When TiNiSi-type CoMnGe is calculated with r²SCAN, the magnitude of the spin polarisation P at the Fermi energy is 84 %.
When the Mo-Al compound MoAl2 [I4/mmm, no. 139] is calculated with r²SCAN (remark: the magnetic order is undecided), the magnitude of the spin polarisation P at the Fermi energy is 15 % and the FM stabilisation energy against the most favourable competing order is 0.0 meV per magnetic atom.